{"compound": "Ag5In", "space_group": "Amm2", "method": "r²SCAN", "average QTAIM charge of Ag [e]": -0.07, "average QTAIM charge of In [e]": 0.35}
{"compound": "TlLaCdBr6", "space_group": "P-31c", "method": "r2SCAN+rVV10", "average QTAIM charge of Tl [e]": 0.73, "average QTAIM charge of La [e]": 2.03, "average QTAIM charge of Cd [e]": 1.10, "average QTAIM charge of Br [e]": -0.64}
{"compound": "Fe6CoRh", "space_group": "P4/mmm", "method": "r²SCAN", "average QTAIM charge of Fe [e]": 0.19, "average QTAIM charge of Co [e]": -0.25, "average QTAIM charge of Rh [e]": -0.88}
{"compound": "C18H11ClN3O4Re", "space_group": "P-1", "method": "r2SCAN+rVV10", "average QTAIM charge of Re [e]": 1.52, "average QTAIM charge of C [e]": 0.35, "average QTAIM charge of O [e]": -1.20, "average QTAIM charge of N [e]": -1.31, "average QTAIM charge of H [e]": 0.14, "average QTAIM charge of Cl [e]": -0.67}
{"compound": "K4PdP2S8", "space_group": "P-1", "method": "r2SCAN+rVV10", "average QTAIM charge of K [e]": 0.83, "average QTAIM charge of Pd [e]": 0.35, "average QTAIM charge of P [e]": 1.61, "average QTAIM charge of S [e]": -0.86}
{"compound": "ScTaNi4Al2", "space_group": "P4/mmm", "method": "r²SCAN", "average QTAIM charge of Sc [e]": 1.53, "average QTAIM charge of Ta [e]": 1.18, "average QTAIM charge of Ni [e]": -1.35, "average QTAIM charge of Al [e]": 1.35}
{"compound": "Na3Ag(CO3)2", "space_group": "C2/m", "method": "r²SCAN", "average QTAIM charge of Na [e]": 0.90, "average QTAIM charge of Ag [e]": 0.70, "average QTAIM charge of C [e]": 2.33, "average QTAIM charge of O [e]": -1.34}
{"compound": "Sr5Ca3Mn5Ti3O24", "space_group": "P1", "method": "r2SCAN+U", "average QTAIM charge of Sr [e]": 1.61, "average QTAIM charge of Ca [e]": 1.63, "average QTAIM charge of Mn [e]": 2.02, "average QTAIM charge of Ti [e]": 2.37, "average QTAIM charge of O [e]": -1.26}